Computed values

| formula | space group | method | frequency of the strongest IR mode [cm-1] | intensity of the strongest IR band [km/mol] | IR intensity summed over all modes [km/mol] | largest ωLO among the polar modes [cm-1] |
|---|---|---|---|---|---|---|
| C8H10CoN4O6S2 | P-1, no. 2 | r²SCAN+rVV10 and HSE06 | 3002 | 6762 | 37069 | 3522 |
| Ag2CrFS2 | P-3m1, no. 164 | r²SCAN and PBEsol+U | 288 | 1177 | 1832 | 342 |
| MgB2C2 | Cmce | DFT (r2SCAN) | 1186 | 2193 | 5769 | 1302 |
| strontium nickel nitride SrNiN3 | C2/m, no. 12 | DFT (r2SCAN) | 1902 | 6242 | 7433 | 1995 |
| calcium niobium oxide CaNb3O8 | Cm, no. 8 | PBEsol+U | 424 | 2420 | 17380 | 970 |
| C12H8Cl2MnN4 | P21/c, no. 14 | r²SCAN+rVV10 and HSE06 | 188 | 225 | 2137 | 3218 |
| TmCrTeO6 | P-31c | r²SCAN+U and HSE06 | 477 | 2241 | 6534 | 750 |
| barium cadmium tantalate (Ba3CdTa2O9) | P-3m1, no. 164 | DFT (r2SCAN) | 153 | 2596 | 16720 | 835 |
| Sc3IrO6 | R-3 | DFT (r2SCAN) | 443 | 1808 | 9089 | 698 |
| GeLi2S4Zn | Pc, no. 7 | DFT (r2SCAN) | 342 | 284 | 2608 | 447 |
| barium phosphide BaP8 | P-1, no. 2 | DFT (r2SCAN) | 451 | 81.5 | 681 | 473 |
| BaTi4(PO4)6 | R-3 | DFT (r2SCAN) | 973 | 12738 | 56336 | 1238 |
| magnesium cadmium sulfide MgCdS2 | R3m, no. 160 | DFT (r2SCAN) | 325 | 489 | 1317 | 395 |
| CuC6H8O4·2H2O | P-1 | r²SCAN+rVV10 and HSE06 | 2935 | 5324 | 15733 | 3231 |
| zinc metasilicate (ZnSiO3) | Pbca, no. 61 | DFT (r2SCAN) | 896 | 721 | 3463 | 1137 |
| AsBiNiO5 | P-1, no. 2 | r²SCAN+U and HSE06 | 788 | 891 | 5506 | 886 |
| cadmium zinc selenide CdZnSe2 | R3m, no. 160 | r²SCAN+rVV10 and r²SCAN | 181 | 444 | 671 | 240 |
| potassium magnesium oxide K6MgO4 | P63mc, no. 186 | DFT (r2SCAN) | 431 | 925 | 3791 | 516 |
| Ag3SnP7 | P21/m | DFT (r2SCAN) | 169 | 77.2 | 490 | 466 |
| Sr4Sn4O11 | P1 | DFT (r2SCAN) | 594 | 1968 | 15826 | 738 |
| Ba2ZnP2 | Ibam | r²SCAN+rVV10 and r²SCAN | 195 | 978 | 2715 | 283 |
| SrYCuSe3 | Cmcm | DFT (r2SCAN) | 152 | 391 | 1393 | 230 |
| Aurivillius-phase strontium bismuth niobium oxide | Cmc21, no. 36 | DFT (r2SCAN) | 207 | 3382 | 23432 | 885 |
| sodium lutetium chloride NaLuCl4 | Pbcn, no. 60 | r²SCAN+rVV10 and r²SCAN | 182 | 153 | 855 | 305 |